According to r2SCAN+rVV10, Y₂GeTe₄ (space group R3̄m, no. 166) has a ρ_calc of 5.59 g/cm³, a ΔE vs. competing phases of 97 meV/atom and a cohesive energy of 4.38 eV/atom.

According to DFT (r2SCAN), CaBe(CO3)2 (space group I-42d) has a formation energy per atom of -2.23 eV/atom.

At the DFT (PBE) level, A15 BeMo₃ shows a net magnetic moment μ of 0.00 μB/atom.

At the r2SCAN+rVV10 level, KTaCl6 (space group Pmmn) shows a formation energy per atom of -1.84 eV/atom.

At the DFT (r2SCAN) level, CsRbCrO4 (space group C2/m) shows a formation energy per atom of -2.13 eV/atom.

According to DFT (r2SCAN), antiperovskite PtMn₃N (space group Pm3̄m, no. 221) has a shear modulus of 86.4 GPa and a Young modulus of 215 GPa.

According to DFT (r2SCAN), MoLiO₃ (space group R3c, no. 161) has a net magnetic moment μ of 0.00 μB/atom.

At the hybrid DFT (HSE06) level, α′-Mo₂ZrO₈ shows a calculated minimum direct band gap of 4.78 eV, a ρ_calc of 3.50 g/cm³ and a ΔE vs. competing phases of -45 meV/atom. In experiments on Mo2ZrO8 (phase not stated), the density is 3.9 g/cm³.

According to DFT (r2SCAN), alpha-BiB₃O₆ has a ρ_calc of 4.93 g/cm³, a ΔE vs. competing phases of 6 meV/atom and a cohesive energy of 6.05 eV/atom. When BiB3O6 (C2) is measured, the density is 5.033 g/cm³ (α, single crystal).

At the r2SCAN+rVV10 level, RbAg2SbTe3 (space group Cm) shows a bulk modulus B_0 of 32 GPa.

At the DFT (PBE) level, LaRhSb (space group Pnma) shows a formation energy per atom of -0.99 eV/atom.

According to r2SCAN+rVV10, CsBi2CuS4 (space group C2/m) has a net magnetic moment μ of 0.00 μB/atom.

At the DFT (r2SCAN) level, Be₂Ti₅B₄ (space group Immm, no. 71) shows a bulk modulus B_0 of 166 GPa.

At the DFT (r2SCAN) level, Fe₂SrBa₂O₆ (space group I4/mmm, no. 139) shows a net magnetic moment μ of 0.00 μB/atom.

At the DFT (PBE) level, CdK₄P₂ (space group R3̄m, no. 166) shows a net magnetic moment μ of 0.00 μB/atom.

According to PBEsol+DMFT at 600 K with a fixed double counting, fcc CoH (double counting: fixed, kelvin: 600) has a proportion of states on the magnetic ions at the poorer edge of the DMFT band gap, defined as 0 if the gap is absent or set by a broad band of 0.0 % and a DMFT lasting moment m averaged over the Co sites of 0.7 μB.